DFT results

Boltzmann equation in r²SCAN gives BP in P63mc (temperature: 300) a mean lattice thermal conductivity in r2SCAN at 300 K of 359.5 W/(m K), a lattice thermal conductivity in its worst direction at 300 K by the Boltzmann equation in r2SCAN of 300.46 W/(m K), a ratio of the best direction's lattice thermal conductivity to the worst's at 300 K by the Boltzmann equation in r2SCAN of 1.29, a mean width of the phonons, as a share of their frequency, at 300 K by the Boltzmann equation in r2SCAN of 0.15 % and a share of the lattice thermal conductivity that is tunnelling between modes at 300 K by the Boltzmann equation in r2SCAN of 0.04 %. In experiments on BP (F-43m), the thermal conductivity is 490 W/(m K).
Eliashberg theory (on r²SCAN's linear response, with PBEsol's spin-orbit correction) gives NaPt2Be2 in I4/mmm (spin-orbit: if heavy) a superconducting temperature by isotropic Eliashberg theory in r2SCAN, with any correction for spin-orbit coupling of 3.7 K, a superconducting temperature by anisotropic Eliashberg theory in r2SCAN, with any correction for spin-orbit coupling of 7.4 K, an electron-phonon coupling λ in r2SCAN, with any correction for spin-orbit coupling of 0.70, a logarithmic mean energy of the phonons that couple in r2SCAN, with any correction for spin-orbit coupling of 14.6 meV, a Sommerfeld coefficient γ in r2SCAN, with any correction for spin-orbit coupling of 4.73 mJ/(mol K²) and a London penetration depth without defects in r2SCAN, with any correction for spin-orbit coupling of 50 nm.
r²SCAN predicts that K2MgS2 in Ibam (temperature: 300) has a lattice thermal conductivity along c at 300 K by the Boltzmann equation in r2SCAN of 2.25 W/(m K).
r²SCAN predicts that Mg4CdS5 in I-4m2 has a lattice thermal conductivity in its best direction at 300 K by the Boltzmann equation in r2SCAN of 15.07 W/(m K).
r²SCAN predicts that NaPd3Hg5 in Amm2 has a highest vibration at Γ, without the longitudinal shift of 213 cm⁻¹ and a lowest optical vibration of -6 cm⁻¹.
r²SCAN predicts that KMg2ScSe2S2 in P-3m1 has a density of 3.02 g/cm³, an energy above competing phases of 57 meV/atom and a cohesive energy of 4.13 eV/atom.
r²SCAN+rVV10 gives a (100)-oriented La3RuN5 surface in P4/ncc a work function of 1.50 eV.
r²SCAN gives a (03-1)-oriented Sc9Ti4N14 surface in P-1 a surface energy of 1.29 J/m2.